compound & case & theory & Wiberg index of the scissile Si–O bond to the leaving group & IAO-derived charge of the silicon center [e] & IAO atomic charge on the departing O atom [e] & bond order (Wiberg) of the nascent Si–O bond \\
\hline
first transition state in the aqueous cleavage of the Si-O bond of Si(OH)2-O in the ring Si(OH)2O(SiH2O)3 (a cluster model of SiO2) by OH⁻ with N(CH3)4⁺ & 3 further explicit waters, etchant at 1 mol/L, its parts already together, associative path; at this point: Si-O forms and H transfer & ωB97M-V/SMD//B3LYP-D4 & 0.63 & 1.89 & -1.02 & 0.19 \\